Simulation summary

crystal & system & functional & remark & stable charge state with the Fermi level at the VBM of orthorhombic Hf$_{0.5}$Zr$_{0.5}$O$_{2}$ [e] & stable charge state with the Fermi level at the CBM of orthorhombic Hf$_{0.5}$Zr$_{0.5}$O$_{2}$ [e] \\
\hline
near-interface O interstitial in the o-Hf$_{0.5}$Zr$_{0.5}$O$_{2}$(100)/a-SiO$_{2}$ stack & d = 0.5 Å into a-SiO$_{2}$ (interface 2), coordination 1 O + 1 Zr for charge 0 and 1 Hf + 1 Si + 1 Zr for charge -2 & HSE06 hybrid DFT & one site in one model; shallow levels aren't counted & 0.00 & -2 \\